| formula | symmetry | case | functional | lowest optical-branch frequency at the BZ center (negative for an imaginary mode) [cm⁻¹] |
|---|---|---|---|---|
| Mg2 S3 Te1 Zn2 | Amm2 | at 4 GPa | GGA-PBEsol | 35.73 |